Sn2CdAu (space group No. 187), P-6m2 ordering, 25% unlike pairs / r2SCAN+D3(BJ) (remark: doubtful: it includes the strain energy of another functional's geometry) / energy relative to the P-6m2 order with 50% unlike pairs: 6.971 meV/atom